DFT results

cubic Pt3Zr
functional: LDA
remark: without LO-TO splitting
maximum zone-center phonon frequency (no LO-TO splitting): 190 cm^-1

cubic AlCr3 (space group Fm-3m, cubic), in the Co3Al lattice
functional: PBEsol
remark: without LO-TO splitting
maximum zone-center phonon frequency (no LO-TO splitting): 442 cm^-1